DFT results

Within DFT (r2SCAN), the P-4m2 phase of Si3Ge with nitrogen substituted for 2.08% of its silicon atoms (7.5×10²⁰ dopants per cm³) (ordered alloy, periodic array of neutral dopants, site beside 4 Si, at the undoped r2SCAN lattice, site symmetry m, no spin-orbit coupling) (remark: not checked against measurements) is found to have a N-projected weight of the conduction-band edge of 0.0 % and a CBM exchange splitting ΔEex (minority − majority) of 0.011 eV. Within HSE06 on r2SCAN geometries, nitrogen-doped diamond (Fd-3m, 0.781% of C sites substituted, 1.4×10²¹ cm⁻³) (periodic array of neutral dopants, at the undoped r2SCAN lattice, site symmetry 3m, no spin-orbit coupling) (remark: not checked against measurements) is found to have a N-projected weight of the conduction-band edge of 3.8 % and a CBM exchange splitting ΔEex (minority − majority) of -0.190 eV.